Computed values

Task: estimate the r2SCAN+rVV10 result for pseudomorphic Ni on V(110).
Answer: lower principal misfit strain (positive if stretched) (against its own fcc (111)) -0.9 %, higher principal misfit strain (positive if stretched) (against its own fcc (111)) 21.4 % and biaxial misfit strain (positive if stretched) (against bcc (110) at the same volume per atom) 8.2 %